DFT results

At the harmonic transition-state theory on optB88-vdW//rev-vdW-DF2 level, the elementary step AlI2* + NiCl2* → AlClI2* + NiCl* on Al-terminated NiAl(100) (remark: the same calculation in rev-vdW-DF2 missed its lab check on barriers; an adsorbate has partly split) shows a log10 of the forward reaction rate per site in s⁻¹ at unit coverages and 200 °C of 7.8, a log10 of the forward reaction rate per site in s⁻¹ at unit coverages and 300 °C of 8.6 and a log10 of the forward reaction rate per site in s⁻¹ at unit coverages and 400 °C of 9.2.
According to harmonic transition-state theory on r2SCAN+rVV10//rev-vdW-DF2, the reaction RhCp(CO)2* + O* → Rh(CO)2* + cyclo[CH(O)CHCHCHCH]* on Rh(100) (remark: the same calculation in rev-vdW-DF2 missed its lab check on barriers; an adsorbate's ring lies on the surface, and has nearly left its metal; the path's real top is probably higher; only an estimate, as no saddle converged) has a log10 of the forward reaction rate per site in s⁻¹ at unit coverages and 200 °C of 0.0, a log10 of the forward reaction rate per site in s⁻¹ at unit coverages and 300 °C of 2.1 and a log10 of the forward reaction rate per site in s⁻¹ at unit coverages and 400 °C of 3.7.
According to harmonic transition-state theory on optB88-vdW//rev-vdW-DF2, the reaction N2O* → NO* + N* on Ru(0001) precovered with 1.3 dmpd per nm² (1.59 nm² cell, dmpd: 2,4-dimethylpentadienyl) (remark: the same calculation in rev-vdW-DF2 missed its lab check on clean surfaces' barriers) has a log10 k_fwd (s⁻¹) at 200 °C of 10.8, a log10 k_fwd (s⁻¹) at 300 °C of 11.2, a log10 k_fwd (s⁻¹) at 400 °C of 11.5, a log₁₀(k_−1/s⁻¹), reverse step, per site with θ = 1 for each reacting adsorbate, T = 300 °C of -7.0 and a common logarithm of the reaction probability per surface collision from the gas phase at 300 °C, layer blocking not included of 0.0.
According to harmonic transition-state theory on rev-vdW-DF2, decomposition of adsorbed CHCHCHCHCCH to adsorbed CHCHCH and adsorbed CHCCH on Hf/N-terminated HfN(100) (remark: this method missed its lab check on barriers) has a log10 k_fwd (s⁻¹) at 200 °C of 0.0, a log10 k_fwd (s⁻¹) at 300 °C of 2.4, a log10 k_fwd (s⁻¹) at 400 °C of 4.0 and a log₁₀(k_−1/s⁻¹), reverse step, per site with θ = 1 for each reacting adsorbate, T = 300 °C of 5.8.
At the harmonic transition-state theory on optB88-vdW//rev-vdW-DF2 level, the reaction Zr(cyclo[C(CH2)CHCHCHCH])(CH3O)(MeCp)(CH3)* → Zr(CH3O)(MeCp)(CH3)* + cyclo[C(CH2)CHCHCHCH]* on Si-terminated ZrSi2(021) (axes c < a < b) (remark: the same calculation in rev-vdW-DF2 missed its lab check on barriers) shows a log10 k_fwd (s⁻¹) at 200 °C of -1.9, a log10 k_fwd (s⁻¹) at 300 °C of 0.7, a log10 k_fwd (s⁻¹) at 400 °C of 2.5 and a log₁₀(k_−1/s⁻¹), reverse step, per site with θ = 1 for each reacting adsorbate, T = 300 °C of -6.3.
At the harmonic transition-state theory on r2SCAN+rVV10//rev-vdW-DF2 level, the reaction Ru(CO)2* → Ru(CO)* + CO* on Ru/Si-terminated CsCl-type RuSi(110) precovered with 8.2 SiCl per nm² (periodic surface cell of 0.97 square nanometres) (remark: the same calculation in rev-vdW-DF2 missed its lab check on clean surfaces' barriers; the surface itself rearranges; the layer rearranges into a higher form than its reference, and a lower one may exist; the layer has a lower arrangement that the search missed; the barrier may be too high, as the path starts above the reactants' lowest state; the search may have missed a lower arrangement of the layer; the layer is metastable; no saddle was found on the path) shows a log10 k_fwd (s⁻¹) at 200 °C of 6.8, a log10 k_fwd (s⁻¹) at 300 °C of 7.9 and a log10 k_fwd (s⁻¹) at 400 °C of 8.7.
At the harmonic transition-state theory on r2SCAN+rVV10//rev-vdW-DF2 level, *AlH(CH3)2 decomposition to *AlH(CH3) + *CH3 over the Al-terminated (110) facet of Al3Ti already covered by 8.6 Br adatoms per nm² (periodic surface cell of 1.4 square nanometres) (remark: the same calculation in rev-vdW-DF2 missed its lab check on clean surfaces' barriers; the surface itself rearranges; the layer rearranges into a lower form than its reference; an adsorbed state may be short-lived; the layer has a lower arrangement that the search missed; the barrier may be far too high, as the path may not begin at the reactant's lowest pose; counts from the reactant's rearranged layer; may include a further rebuilding of the surface; only an estimate, as no saddle converged) shows a log10 k_fwd (s⁻¹) at 200 °C of -4.8, a log10 k_fwd (s⁻¹) at 300 °C of -2.1 and a log10 k_fwd (s⁻¹) at 400 °C of -0.1.
At the harmonic transition-state theory on optB88-vdW//rev-vdW-DF2 level, the reaction AlH(Cp)* → AlH* + (Cp)* on Al-terminated D023-ZrAl3(110) (remark: the same calculation in rev-vdW-DF2 missed its lab check on barriers) shows a log10 k_fwd (s⁻¹) at 200 °C of 7.9, a log10 k_fwd (s⁻¹) at 300 °C of 8.7, a log10 k_fwd (s⁻¹) at 400 °C of 9.3 and a log₁₀(k_−1/s⁻¹), reverse step, per site with θ = 1 for each reacting adsorbate, T = 300 °C of 10.0.
According to harmonic transition-state theory on optB88-vdW//rev-vdW-DF2, the surface reaction Ir(hfac)(CO)2* -> Ir(CF3C(O)CC(CF3)O)(CO)2* + H* over the (111) facet of Ir precovered with 11.2 Al per nm² (1.61 nm² cell, hfac: hexafluoroacetylacetonate) (remark: the same calculation in rev-vdW-DF2 missed its lab check on clean surfaces' barriers; the surface itself rearranges; it may split as it lands; the layer rearranges into a higher form than its reference, and a lower one may exist; the search may have missed a lower arrangement of the layer; only an estimate, as no saddle converged; may be too fast, as any rise to the separated fragments isn't counted; further bonds break past the saddle) has a log10 k_fwd (s⁻¹) at 200 °C of -8.8, a log10 k_fwd (s⁻¹) at 300 °C of -4.8 and a log10 k_fwd (s⁻¹) at 400 °C of -2.0.
At the harmonic transition-state theory on rev-vdW-DF2 level, the reaction Mo(PhEt)2* → Mo(cyclo[C(CHCH3)CHCHCHCHCH])(PhEt)* + H* on Mo(110) precovered with 4.6 H per nm² (1.75 nm² cell, PhEt: ethylbenzene) (remark: this method missed its lab check on clean surfaces' barriers; may be too fast, as any rise to the separated fragments isn't counted) shows a log10 k_fwd (s⁻¹) at 200 °C of 10.3, a log10 k_fwd (s⁻¹) at 300 °C of 10.9 and a log10 k_fwd (s⁻¹) at 400 °C of 11.3.
At the harmonic transition-state theory on optB88-vdW//rev-vdW-DF2 level, the reaction Al(N(CH3)2)3* → Al(N(CH3)2)2* + N(CH3)2* on Al/Sc-terminated Al3Sc(111) precovered with 6.9 Cl per nm² (2.03 nm² cell) (remark: the same calculation in rev-vdW-DF2 missed its lab check on clean surfaces' barriers; the layer rearranges into a higher form than its reference, and a lower one may exist; may be too fast, as any rise to the separated fragments isn't counted) shows a log10 k_fwd (s⁻¹) at 200 °C of 6.4, a log10 k_fwd (s⁻¹) at 300 °C of 7.5 and a log10 k_fwd (s⁻¹) at 400 °C of 8.2.
At the harmonic transition-state theory on RPBE//rev-vdW-DF2 level, the surface reaction SiCl2F_ads → SiClF_ads + Cl_ads on Ti5Si3(0001), Si/Ti termination (remark: the program warned about an electronic state) shows a log10 k_fwd (s⁻¹) at 200 °C of 4.8, a log10 k_fwd (s⁻¹) at 300 °C of 6.1, a log10 k_fwd (s⁻¹) at 400 °C of 7.1 and a log₁₀(k_−1/s⁻¹), reverse step, per site with θ = 1 for each reacting adsorbate, T = 300 °C of -3.1.